Computed values

ordered Ba<sub>0.5</sub>Sr<sub>1.5</sub>Cu (C2/m, no. 12) by r2SCAN+D3(BJ) => electronic density of states near the Fermi level (within about 0.4 eV) 0.855 states/eV per atom
CaMo<sub>2</sub>Ge<sub>2</sub>C (P4/mmm, no. 123), C-site N, 1 in 4 by DFT (r2SCAN) => electronic density of states near the Fermi level (within about 0.4 eV) 0.464 states/eV per atom
W<sub>2</sub>B<sub>3</sub> (Imm2, no. 44) by rev-vdW-DF2 => electronic density of states near the Fermi level (within about 0.4 eV) 0.272 states/eV per atom
Hf<sub>4</sub>C<sub>3</sub>O (Cmmm, no. 65) by r2SCAN+SOC => electronic density of states near the Fermi level (within about 0.4 eV) 0.217 states/eV per atom
Ti<sub>6</sub>Pt<sub>7</sub>Al<sub>16</sub> (Fm-3m, no. 225), Al-site In (13-fold site), 1 in 16 by optPBE-vdW => electronic density of states near the Fermi level (within about 0.4 eV) 0.369 states/eV per atom
Mg2Cu3Ga (P63/mmc), Sn substituting for Ga, 1 in 6 by DFT (PBEsol) => electronic density of states near the Fermi level (within about 0.4 eV) 0.261 states/eV per atom
Y<sub>6</sub>AlSb<sub>2</sub> (P-62m, no. 189), neutral C interstitial, 27-atom cell by hybrid DFT (HSE06) => electronic density of states near the Fermi level (within about 0.4 eV) 0.849 states/eV per atom
In<sub>3</sub>AsSb<sub>2</sub> (Cm, no. 8), Sb-site Te (next to 5 In and 1 Sb), 1 in 8 by SOGGA => electronic density of states near the Fermi level (within about 0.4 eV) 0.371 states/eV per atom
Hf<sub>2</sub>Ge (I4/mcm, no. 140), Ge-site Mn, 1 in 8 by DFT (r2SCAN) => electronic density of states near the Fermi level (within about 0.4 eV) 0.608 states/eV per atom, degree of spin polarisation around E<sub>F</sub> -3.90 %, net spin magnetization integrated over the cell 3.399 μB, maximum atom-resolved spin moment 2.970 μB
Zr<sub>3</sub>N<sub>2</sub> (C2/m, no. 12) by HSE12 => electronic density of states near the Fermi level (within about 0.4 eV) 0.288 states/eV per atom
Co2Ni2Si3Ge5 (Cm), neutral Ge vacancy (next to 2 Co, 2 Ge, 2 Ni and 5 Si), 36-atom cell by r2SCAN+rVV10 => electronic density of states near the Fermi level (within about 0.4 eV) 0.309 states/eV per atom
Sr<sub>2</sub>PtZn<sub>3</sub>Ga<sub>4</sub> (P-4m2, no. 115) by r2SCAN+SOC => electronic density of states near the Fermi level (within about 0.4 eV) 0.415 states/eV per atom